DFT results

gaseous BH(tBu)2, name: bis(tert-butyl)borane | ωB97M-V//ωB97X-D3(BJ) (remark: more diffuse functions might bind the anion more; the ion is at best metastable) | B 2p component of the MO hosting the attached electron after geometry relaxation of the anion: 81 % | C 2p component of the MO hosting the attached electron after geometry relaxation of the anion: 4 % | C 2s component of the MO hosting the attached electron after geometry relaxation of the anion: 4 % | proportion of the additional electron's orbital in the relaxed negative ion not described by the free atoms' occupied shells: 4 % | r.m.s. radius of the attached electron's orbital in the geometry-optimised anion: 2.4 Å